First-principles data

PBEsol predicts that the (100) BaMg₂O₃ surface (Immm) (thickness t = 8.9 Å) has a conduction band minimum below the vacuum level of 1.88 eV.
HSE06 gives the (110) TaPt surface (P4/mmm) (thickness t = 5.9 Å) a near-Fermi-level density of states (DOS, window half-width ≈ 0.2 eV) of 0.631 states/eV per atom.